{"compound": "rhombohedral C2 Hf3 N2 Zr1(11-20) surface", "space_group": "No. 160", "system": "film 4.8 angstroms in thickness", "method": "r2SCAN", "calculated bandgap energy [eV]": 0.00}
{"compound": "In6Al3GaP10", "space_group": "C2", "method": "evGW0@r²SCAN", "calculated bandgap energy [eV]": 2.02}